DFT results

adsorbed C$_{2}$H$_{4}$ on Si(111):H with every surface Si site bearing one H, 0.87 intact molecules per nm² / rev-vdW-DF2//r2SCAN+rVV10 (remark: not checked against measurements; at best metastable, as a reacted form is lower in r2SCAN+rVV10) / adsorption energy (negative if bound) -0.14 eV
aniline adsorbed on amorphous Si3N4 with 4.3 NH2 and 4.3 NH per nm², 0.86 intact molecules per nm² / RPA@PBEsol//r2SCAN+rVV10 (remark: not checked against measurements; one small patch, and a learned potential made the glass; the surface is metastable, as it has a lower form) / adsorption energy (negative if bound) -0.68 eV
AsCl$_{3}$ on hydroxylated α-cristobalite SiO$_{2}$(101) with 4.9 Q3 silanols per nm², 0.61 intact molecules per nm² / HSE06-D3//r2SCAN+rVV10 (remark: the same calculation in r2SCAN+rVV10 missed its lab check) / adsorption energy (negative if bound) -0.65 eV
XeF$_{2}$ adsorbed on chlorinated m-HfO$_{2}$($\bar{1}$11) (2.3 nm⁻² terminal Cl, 6.9 nm⁻² bridging Cl), 0.76 intact molecules per nm² / HSE06-D3//r2SCAN+rVV10 (remark: not checked against measurements; at best metastable, as a reacted form is lower in r2SCAN+rVV10) / adsorption energy (negative if bound) -0.38 eV
adsorbed PH$_{3}$ on hydroxylated hexagonal-phase La$_{2}$O$_{3}$(0001) with a hydroxyl density of 10.0 OH nm⁻², 0.83 intact molecules per nm² / r2SCAN+rVV10 (remark: not checked against measurements; one of several forms of this termination; the surface is metastable, as it has a lower form; a bond of the surface opens) / adsorption energy (negative if bound) -0.39 eV
octafluorocyclobutane adsorbed on amorphous Al2O3 with 7.2 OH per nm², 0.90 intact molecules per nm² / rev-vdW-DF2//r2SCAN+rVV10 (remark: not checked against measurements; one small patch, and a learned potential made the glass; the surface is metastable, as it has a lower form; a bond of the surface opens) / adsorption energy (negative if bound) -0.54 eV
isobutene adsorbed on bare Cu(111), 1.14 intact molecules per nm² / r2SCAN+rVV10 (remark: this method missed its lab check) / adsorption energy (negative if bound) -0.70 eV
BH$_{3}$ adsorbed on Mo(110) already carrying 10.7 F adatoms per square nanometre, supercell area of 1.12 nm² / rev-vdW-DF2 (remark: this method missed its lab check on clean surfaces; the layer rearranges into a higher form than its reference, and a lower one may exist; the layer has a lower arrangement that the search missed) / adsorption energy E$_{ads}$ (negative = bound) -2.53 eV / adsorption energy relative to that on the clean surface (positive = destabilized) 0.44 eV